Computed values

1. NbOIBr2 (C2, monoclinic): r²SCAN+D3(BJ) mean radius of the first coordination shell around the iodine site 2.657 Å
2. Mg3PI3 (Pm, monoclinic): DFT (r2SCAN) mean radius of the first coordination shell around the iodine site 2.861 Å
3. Rb3LaI6 (C2/m): DFT (r2SCAN) mean radius of the first coordination shell around the iodine site 3.176 Å
4. CsRbHOI (Cm, monoclinic): DFT-PBEsol mean radius of the first coordination shell around the iodine site 2.920 Å
5. Li2CaI4 (lithium calcium iodide) (C2/m, monoclinic): DFT (r2SCAN) mean radius of the first coordination shell around the iodine site 2.864 Å